Computed values

With r²SCAN, we obtain for Hf3RhTa [I4mm] a shear modulus of 48 GPa and a Young's modulus of 129 GPa.
With r²SCAN, we obtain for Fe4HfNbSn2 [P4/mmm] a shear modulus of 82 GPa and a Young's modulus of 205 GPa.
With r²SCAN, we obtain for Al5BBe19Fe5 [R3m] a shear modulus of 154.6 GPa and a Young's modulus of 342 GPa.
Calculations on Al8Fe3Li2Pd3 [Pm-3m] with GGA-PBEsol yield a shear modulus of 76 GPa and a Young's modulus of 192 GPa.